Simulation summary

[r2SCAN+U+rVV10] CsCoCl₃ (cesium cobalt trichloride) (space group No. 194): bulk modulus = 22 GPa